Simulation summary

Within PBEsol, MnCuGa [No. 194] is found to have a cell length a of 4.086 angstrom, a c-axis length of 5.252 angstrom, a theoretical density of 8.232 g/cm3 and a mean NN distance of 2.448 angstrom.
Within HSE06, KNa2BiBr6 [No. 146] (-0.8% biaxial strain parallel to (0001)) is found to have a cell length a of 7.565 angstrom, a c-axis length of 20.85 angstrom, a theoretical density of 3.729 g/cm3, a mean NN distance of 2.926 angstrom, a minimum first-shell coordination distance d_min of Bi of 2.845 angstrom and a maximum first-shell Bi–neighbour separation r_max of 2.910 angstrom.
Na2ZnO2 [I4/mmm] was studied in r²SCAN, where its cell length a equals 3.359 angstrom, its c-axis length equals 12.49 angstrom, its theoretical density equals 3.379 g/cm3 and its mean NN distance equals 1.982 angstrom.
SrCdBiF [No. 129] (uniaxial strain ∥ [110]: +1%) was studied in HSE06, where its cell length a equals 4.543 angstrom, its c-axis length equals 9.664 angstrom, its theoretical density equals 7.127 g/cm3, its mean NN distance equals 2.780 angstrom, its minimum first-shell coordination distance d_min of Cd equals 2.988 angstrom and its maximum first-shell Cd–neighbour separation r_max equals 3.236 angstrom.
Ga4TeSe2S [Pm] was studied in r²SCAN+D3(BJ), where its cell length a equals 6.542 angstrom, its lattice constant b equals 3.799 angstrom, its c-axis length equals 8.510 angstrom, its theoretical density equals 4.847 g/cm3, its mean NN distance equals 2.428 angstrom and its conventional-cell β equals 104.9 deg.
Within r²SCAN, Ga3Al2AsSb4 [No. 44] is found to have a cell length a of 4.283 angstrom, a lattice constant b of 4.288 angstrom, a c-axis length of 30.23 angstrom, a theoretical density of 4.934 g/cm3 and a mean NN distance of 2.609 angstrom.
M-type LuTaO4 [C2/c] was studied in r²SCAN, where its cell length a equals 6.936 angstrom, its lattice constant b equals 10.85 angstrom, its c-axis length equals 5.038 angstrom, its theoretical density equals 9.752 g/cm3, its mean NN distance equals 1.959 angstrom and its conventional-cell β equals 131.0 deg. When LuTaO4 (phase not stated) is measured, the density is 9.75 g/cm³.
Within r²SCAN, CdZnSSe [No. 160] is found to have a cell length a of 4.046 angstrom, a c-axis length of 20.31 angstrom, a theoretical density of 4.997 g/cm3, a mean NN distance of 2.457 angstrom, a minimum first-shell coordination distance d_min of Se of 2.439 angstrom and a maximum first-shell Se–neighbour separation r_max of 2.595 angstrom.